DFT results

1. SnP2Se3S3 (R3): hybrid DFT (HSE06) calculated least direct gap 1.68 eV
2. V2HfO6 (Pmn2_1), temperature: 300: hybrid DFT (HSE06) share of the heat-carrying phonons' scattering that is by four-phonon collisions at 300 K by the Boltzmann equation in HSE06 5.9 %, free path beyond which half of the heat is carried at 300 K by the Boltzmann equation in HSE06 16.9 nm
3. gadolinium pyrogermanate (P1): DFT (r2SCAN) formation energy -2.77 eV per atom
4. NiCoLa4 (Pmc2_1): DFT (r2SCAN) density 6.94 g/cm³, energy above competing phases 18 meV/atom, cohesive energy 4.30 eV/atom, states at Fermi level 0.78 per eV per atom
5. CoFeSi (Pnma), (210) surface: DFT (r2SCAN) work function 4.68 eV
6. stannite GaZn2CuS4: r2SCAN+rVV10 density 4.32 g/cm³, energy above competing phases 3 meV/atom, cohesive energy 3.69 eV/atom
7. rock-salt hafnium mononitride (Fm-3m): DFT (PBEsol) phonon-limited resistivity at 300 K 11.0 μΩ cm; vs experiment: resistivity = 33 μΩ cm (rock-salt, bulk, approximate)
8. BaMo4P6O24 (P1): r2SCAN+U formation energy -2.44 eV per atom
9. Ta4SeS (P4mm): r2SCAN+rVV10, from the Fermi surface mean plasma frequency 2.67 eV
10. Y5PbTe4 (Immm): r2SCAN+rVV10 volume 29.4 Å³ per atom
11. Tl2Mn2O7 (Fd-3m): DFT (r2SCAN) density 8.61 g/cm³, energy above competing phases -21 meV/atom, cohesive energy 4.22 eV/atom
12. Ba2GdCu3O6 (P4/mmm): r2SCAN+U highest vibration at Γ, without the longitudinal shift 631 cm⁻¹